First-principles data

r²SCAN run on orthorhombic CoNiY (Imma, No. 74) finished: formation energy from the elements = -0.21 eV atom⁻¹
r²SCAN run on hexagonal antiperovskite Ba3NSb, (10-10) facet finished: E_vac − E_VBM = 3.19 eV